{"formula": "an O vacancy with added H near the interface of Hf0.5Zr0.5O2/SiO2 on Si(001)", "case": "0.1 Å into the amorphous Hf0.5Zr0.5O2 from interface 2, the first interface of SiO2 with Hf0.5Zr0.5O2", "xc": "r²SCAN", "remark": "one site in one model; the defect moves or rebonds away from this site; includes a wider rearrangement of the stack; a lower structure may be missing; the passivant doesn't stay bonded at the defect; its depth differs with its charge; not checked against measurements", "binding energy of H relative to an interstitial H 4.8 Å into the amorphous Hf0.5Zr0.5O2, E_F at the valence-band maximum of Si (positive = bound) [eV]": 0.16}